A nanosheet of SnS2 (bilayer, one layer rotated by 180°, S directly above S) was studied in LDA, where its conduction band minimum below the vacuum level equals 5.5 eV. A nanosheet of BiSbSe2Te (bilayer, one layer rotated by 180°, Se directly above Se) was studied in r2SCAN+D3(BJ), where its conduction band minimum below the vacuum level equals 4.6 eV. Within PBE+D4, a nanosheet of BiSbSe3 (bilayer, one layer rotated by 180°, Se directly above Se) (remark: doubtful) is found to have a conduction band minimum below the vacuum level of 4.9 eV. Within LDA, a nanosheet of InTe (bilayer, parallel stacking, Te over Te) is found to have a conduction band minimum below the vacuum level of 4.1 eV. Within PBE+D3(BJ), a nanosheet of SnO2 (bilayer, 180° twist, O on top of Sn) (remark: doubtful) is found to have a conduction band minimum below the vacuum level of 5.9 eV. Within LDA, a sheet of BiInSeTe2 (two layers, turned 180°, Te over Se) (remark: doubtful) is found to have a conduction band minimum below the vacuum level of 5.3 eV. A nanosheet of Sb2Se2Te (bilayer, one layer rotated by 180°, Se directly above Se) was studied in LDA, where its conduction band minimum below the vacuum level equals 4.9 eV. Within optB88-vdW, a nanosheet of ordered InTe0.5Se0.5 (untwisted bilayer, Se facing a hollow of the other layer) (remark: doubtful) is found to have a conduction band minimum below the vacuum level of 4.0 eV. A nanosheet of WS2 (bilayer, one layer rotated by 180°, S directly above S) was studied in SCAN, where its conduction band minimum below the vacuum level equals 3.9 eV. A sheet of InS (two layers, turned 180°, S over a hollow) was studied in LDA, where its conduction band minimum below the vacuum level equals 5.1 eV. A nanosheet of Bi2Se2Te (bilayer, parallel stacking, Se over Se) was studied in HSE06@PBE, where its conduction band minimum below the vacuum level equals 4.6 eV. Within r2SCAN, a nanosheet of PtSe2 (bilayer, one layer rotated by 180°, Se directly above Se) is found to have a conduction band minimum below the vacuum level of 4.6 eV. Within LDA, a nanosheet of WSSe (remark: doubtful) is found to have a conduction band minimum below the vacuum level of 3.5 eV. A nanosheet of BiSbTe3 (bilayer, parallel stacking, Te over Te) was studied in HSE06@PBE (remark: doubtful), where its conduction band minimum below the vacuum level equals 4.1 eV. Within LDA, a sheet of MoSe2 (two layers, turned 180°, Se over Se) is found to have a conduction band minimum below the vacuum level of 4.1 eV. Within LDA, a nanosheet of PtSSe (bilayer, one layer rotated by 180°, Se directly above Se) (remark: doubtful) is found to have a conduction band minimum below the vacuum level of 5.4 eV.